| Compound | Space group | System | Theory | Cell volume per atom [Å³ per atom] |
|---|---|---|---|---|
| NaAgHgGeSSe₃ | P1 | +1% isotropic strain within the (010) plane | r2SCAN meta-GGA | 26.7 |